compound & space group & system & functional & remark & result \\
\hline
CuMoO4-III & P-1 & (001) surface, 11.6 Å film & r²SCAN & not the ground state & electron affinity (EA) 6.25 eV \\
orthorhombic CsKCdPb & #40 & Ba-on-K substitution, 25% Ba & DD-r²SCANH & doubtful & net spin magnetisation per cell 0.250 Bohr magnetons; largest local spin magnetic moment μ_spin 0.010 Bohr magnetons \\
triclinic Pt4Cu5Ge & #2 & (100) facet, 8.5 Å film & r²SCAN & - & mean nearest-neighbour distance 2.488 angstrom; film thickness t from the outermost nuclear positions 7.613 angstrom; minimum nearest-neighbour distance 2.395 angstrom \\
monoclinic GaAl2AsSb2 & #8 & (010) facet, 8.5 Å film & HSE & - & E_vac − E_VBM 5.31 eV \\
Au5Cu4Ge & P4/mmm & (110) surface, 6.6 Å film & HSE & doubtful: it includes the strain energy of another functional's geometry & surface energy σ 0.94 J/m2 \\
Cu2Sb-type MnAlGe & P4/nmm & Co substituting for Al, 1 in 8 & HSEsol & - & mean density of states in a window of roughly ±0.4 eV centred on EF 0.289 states/eV per atom; spin polarization near the Fermi level -20.93 %; net spin magnetisation per cell 27.77 Bohr magnetons; largest local spin magnetic moment μ_spin 3.531 Bohr magnetons \\
monoclinic LaZrTaN3 & #11 & P-on-N substitution (4-fold site), 1 in 12 & HSE & - & mean density of states in a window of roughly ±0.4 eV centred on EF 0.230 states/eV per atom \\
orthorhombic ordered In0.2Ga0.2Al0.6Sb & #44 & (010) facet, 6.6 Å film & r²SCAN & - & calculated smallest direct gap 0.609 eV \\
monoclinic In5GaP4Sb2 & #8 & neutral Sb-on-In antisite (site 3 of 5), 36-atom cell & B1WC & - & calculated widest DOS gap near the Fermi level EF 0.812 eV; calculated highest occupied to lowest unoccupied eigenvalue gap 0.812 eV \\
NbW3SSe7 & Pm & neutral W vacancy (site 3 of 3), 24-atom cell, from the pure elements & mBEEF & doubtful: it includes the strain energy of another functional's geometry & formation enthalpy 4.47 eV \\
rock-salt CdS & #225 & Ru-on-Cd substitution, 1 in 27 & optB88-vdW & doubtful: the moment doesn't fit the electron count, so bands are partly filled on this k-mesh & net spin magnetisation per cell 0.747 Bohr magnetons; largest local spin magnetic moment μ_spin 0.503 Bohr magnetons \\
tetragonal TaNbPd & #129 & neutral Ta vacancy, 24-atom cell, from the pure elements & r²SCAN & - & formation enthalpy 3.05 eV \\